Formula & Symmetry & Case & Method & Result \\
\hline
ZrSSe & Imma, orthorhombic & (110) facet, 10.7 Å film & r2SCAN & mean nearest-neighbour (NN) spacing 2.525 Å; vertical distance between the film's topmost and bottommost nuclei 8.765 Å; shortest interatomic distance 2.433 Å \\
Cd2AsCl & P3m1 & (11-20) surface, 8.9 Å film & PBEsol & mean nearest-neighbour (NN) spacing 2.554 Å; vertical distance between the film's topmost and bottommost nuclei 7.784 Å; shortest interatomic distance 2.505 Å \\
CoAgAs$_{4}$ & R$\bar{3}$m, rhombohedral & (11$\bar{2}$0) facet, 6.3 Å film & PBE & mean nearest-neighbour (NN) spacing 2.416 Å; vertical distance between the film's topmost and bottommost nuclei 4.473 Å; shortest interatomic distance 2.303 Å \\
Co2Ni2Cu & - & (001) film, about 12 Å thick (on the ordered crystal's own axes), with Ir for the outermost Co & PBEsol & mean nearest-neighbour (NN) spacing 2.442 Å; thickness excluding van der Waals radii 11.39 Å; distance from a substituted site to the nearest host atom in the film 2.470 Å \\